First-principles data

first TS of the aqueous SiF₃-Ge(SiH₃)₃ + HF reaction (Si-Ge bond breaking, cluster model of SiGe), 3 further explicit waters, etchant at 1 mol/L, associative path; at this point: Si-F forms and H transfer
functional: ωB97M-V/SMD//B3LYP-D4
Wiberg index of the scissile Si–Ge bond to the leaving group: 0.92
IAO-derived charge of the silicon center: 1.71 e
q_IAO(leaving Ge): -0.35 e
bond order (Wiberg) of the nascent Si–F bond: 0.14

third transition state in the aqueous oxidation of the Si-Ge bond of SiF3-Ge(GeH3)3 (a cluster model of SiGe) by peracetic acid, 3 further explicit waters, etchant at 1 mol/L, multistep oxidation; at this point: Ge-O forms, Si-Ge breaks and O-O breaks
functional: ωB97M-V/SMD//B3LYP-D4
Wiberg index of the scissile Si–Ge bond to the leaving group: 0.67
IAO-derived charge of the silicon center: 1.71 e
q_IAO(leaving Ge): -0.20 e